Calculations on the hydrolysis of the Si–Br bond in Si(SiH3)3–Br (a cluster model of halogen-etched silicon) in aqueous solution (associative mechanism, in pure water, 3 extra water molecules treated explicitly) with r2SCAN-D4/SMD//B3LYP-D4 (remark: this method missed its lab check; rough, as its top isn't a saddle) yield a Gibbs free energy barrier at 25 °C (largest rise from the reactants or any preceding minimum) of 25.9 kJ/mol and a log10 k (Eyring, per bond, k in s⁻¹, 25 °C, pure water) of 8.3.

With PBE0-D3(BJ)/SMD//B3LYP-D4, we obtain for the TaO(OH)2-NHTaO(OH)2 + H3O⁺ acid hydrolysis reaction (aq, Ta–N cleavage, cluster model of oxidized Ta nitride surface) (extra explicit H2O: 3, etchant: 1 mol/L, reaction type: hydrolysis) (remark: this method missed its lab check; the metal has fewer neighbors than in many solids, so may react far more easily than its film; the metal may hold too few waters; ωB97M-V's barriers on metals are below measured ones; forms with a further bridge, which can be much lower, were left out) a Gibbs free energy barrier at 25 °C (largest rise from the reactants or any preceding minimum) of 39.2 kJ/mol and a log10 k (Eyring, per bond, k in s⁻¹, 25 °C, 1 M etchant) of 5.9.

With r2SCAN-D4/SMD//B3LYP-D4, we obtain for splitting of Si(OH)2F–CH3 (a cluster mimicking low-k organosilica) at the Si–C bond by F⁻ in water (3 added explicit waters, c(etchant) = 1 mol/L, along the associative path) (remark: this method missed its lab check) a Gibbs free energy barrier at 25 °C (largest rise from the reactants or any preceding minimum) of 151.7 kJ/mol and a log10 k (Eyring, per bond, k in s⁻¹, 25 °C, 1 M etchant) of -13.8.

Calculations on the aqueous cleavage of the Si-N bond of Si(NH2)3-N(SiH3)2 (a cluster model of silicon nitride) by HO2⁻ (keeping its O-O bond) (3 added explicit waters, c(etchant) = 1 mol/L, along the associative path) with ωB97M-V/SMD//B3LYP-D4 (remark: this method missed its lab check; ωB97M-V's Si-N barriers are far below those from measured etch rates) yield a Gibbs free energy barrier at 25 °C (largest rise from the reactants or any preceding minimum) of 72.8 kJ/mol, a log10 k (Eyring, per bond, k in s⁻¹, 25 °C, 1 M etchant) of 0.0 and a log_10 of the per-bond second-order Eyring rate constant (M⁻¹ s⁻¹) at 25 °C in the dilute limit of 0.0.